Computed values

Within DFT-r2SCAN, SnGeBi2Sb2Te8 in C2/m is found to have an average distance from Ge to its 6 nearest neighbors of 3.012 angstrom and an average distance from Sn to its 6 nearest neighbors of 3.064 angstrom.
PbSiGe2 in P3m1 was studied in DFT-PBEsol, where its N(EF) equals 0.148 states/eV per atom and its average electron speed at the Fermi level equals 3.883 10⁵ m/s.
H4MnO2Cl2 in C2/m was studied in DFT (LDA), where its net magnetization equals 0.56 μ_B/atom.
Within DFT-PBEsol, Na3S2O in P3 is found to have a highest zone-center phonon frequency of the computed cell of 706.9 cm-1 and an E_mix (ref. NaO and NaS, both P-62m) of -41.17 meV/atom.
Within DFT-PBEsol, GeNiSi (110) in F-43m (7.8 Å film) is found to have a surface energy of 1.10 J m⁻².
The (0001) surface of β-Ge3N4 in P63/m (7.7 Å film) was studied in DFT-r2SCAN, where its EA equals 5.11 eV.
Within DFT-PBEsol, Cd3SeTe2 (100) in I-4m2 (9.0 Å film) is found to have an EA of 4.06 eV.
Within PET-OMat-S (machine-learned potential), CoPtGeSi in P21 is found to have a bulk modulus B0 of 156 GPa.
Within DFT-PBE, the (100) surface of CuGaS2 in Pmn21 (3.8 Å film) is found to have a theoretical lowest direct band-gap energy E_dir of 1.114 eV. Experimentally, bulk CuGaS2 (I-42d) has a band gap of 2.4 eV.
Within DFT-PBEsol, Hg2ZnSTe2 in Imm2 is found to have a bulk modulus B0 of 50 GPa.
Within DFT-PBE, the (100) surface of Si in C2/m (10.4 Å film, hydrogen-capped) is found to have a distance between the slab's top and bottom atomic planes, not counting H of 8.043 angstrom and a shortest distance between non-H atoms of 2.312 angstrom.
In substituting for Zn in Mg3ZnO4 in Pm-3m (1 in 4) was studied in DFT-PBE, where its a equals 4.334 angstrom, its ⟨d⟩ from the doped site to its 6 NNs equals 2.219 angstrom and its change in cell volume per atom equals 4.346 %.
The (100) facet of Mg2CdO3 (magnesium cadmium oxide) in C2/m (6.6 Å film) was studied in DFT-PBEsol, where its theoretical lowest direct band-gap energy E_dir equals 1.936 eV.
The (001) surface of CoPt in P2/m (6.5 Å film) was studied in DFT-PBEsol, where its workfunction equals 5.44 eV.
Within MACE-MPA-0 (machine-learned potential), a neutral N vacancy (next to 2 Hf, 2 Nb and 2 Zr) in Hf2Zr3NbN6 in P2/m (24-atom cell, from the pure elements) is found to have a formation enthalpy of 2.48 eV.
A nanosheet of WMoO6 (tungsten molybdenum oxide) in Pmn21 (2 layers) was studied in DFT (LDA), where its ionization potential (IP) equals 9.07 eV.
Within DFT-PBE, CuNi3Al4 in Im-3m is found to have a theoretical VBM–CBM gap of 0.00 eV.
Within DFT-PBEsol, a neutral O vacancy (5-fold site) in YAlO3 in Imma (40-atom cell) is found to have a mean outward NN displacement Δr around the defect of -0.006 angstrom and a maximum host-atom displacement of 0.043 angstrom.
NaLiNb2O6 (sodium lithium niobium oxide) in R3 was studied in DFT-HSE06 (remark: doubtful: it includes the strain energy of another functional's geometry), where its E_mix (ref. LiNbO3 and NaNbO3, both R3c) equals 16.17 meV/atom.
Within DFT-PBEsol, neutral Va_O (site 3 of 4) in Ge3SiO8 in P2 (24-atom cell) is found to have a mean outward NN displacement Δr around the defect of -0.064 angstrom and a maximum host-atom displacement of 0.463 angstrom.
Within SevenNet-0 (machine-learned potential), InCu3O2 in R-3m (remark: doubtful: it relaxed to a cell whose proportions differ from the given one's by over 8%) is found to have a modulus of rigidity (Hill average) of 14.75 GPa, a Hill Young's modulus EH of 41.60 GPa, an elastic constant C11 of 101.1 GPa, an elastic constant C12 of 58.14 GPa, an elastic constant C13 of 62.21 GPa and an elastic constant C33 of 133.0 GPa.
LuOs3B2 in P6/mmm was studied in DFT-PBEsol, where its electronic DOS in a window of about ±0.4 eV centered on the Fermi energy equals 0.560 states/eV per atom.
CoNiSi4 (cobalt nickel silicide) in P4/nmm was studied in DFT (LDA), where its electronic DOS in a window of about ±0.4 eV centered on the Fermi energy equals 0.189 states/eV per atom.
intermetallic CoRh2CuAl8 in Cmmm was studied in AM05, where its electronic DOS in a window of about ±0.4 eV centered on the Fermi energy equals 0.413 states/eV per atom.
Sc3In2N5 (scandium indium nitride) in C2/m was studied in DFT-r2SCAN, where its a equals 10.65 angstrom, its unit-cell parameter b equals 3.249 angstrom, its unit cell dimension c equals 7.928 angstrom, its volumetric mass density equals 6.033 g/cm^3, its ⟨dNN⟩ equals 2.253 angstrom and its angle β between the conventional lattice vectors a and c equals 119.4 degrees.
Ga3Al2P2As3 in Imm2 was studied in DFT-PBEsol (remark: doubtful: it includes the strain energy of another functional's geometry), where its ΔEf equals -0.39 eV per atom.
Within DFT-r2SCAN, BeZn2S2Te (010) in Imm2 (5.9 Å film) is found to have a surface energy of 0.51 J m⁻².
The (111) surface of fluorite CdF2 in Fm-3m (15.9 Å film) was studied in PBE0@PBE, where its theoretical VBM–CBM gap equals 5.81 eV. In experiments on bulk CdF2 (Fm-3m), the band gap is 8.0 eV (approximate value).
Within rev-vdW-DF2, a nanosheet of WSSe in P-3m1 (2 layers) is found to have a harmonic average of the effective mass of holes over crystal directions of 0.835 m_e.
Within DFT-PBEsol, SnCdTe2 (tin cadmium telluride) in R-3m is found to have an electronic DOS in a window of about ±0.2 eV centered on the Fermi energy of 0.276 states/eV per atom and an average electron speed at the Fermi level of 6.376 10⁵ m/s.
Within r²SCAN+rVV10, a sheet of HfZr2SnSe8 in C2/m (1 layer) is found to have a cleaving energy of 0.28 J m⁻².
Within DFT-PBEsol, neutral Va_N (next to 6 Sc) in Sc2InN3 (scandium indium nitride) in P-3m1 (24-atom cell, from the pure elements) is found to have a formation enthalpy of 4.24 eV.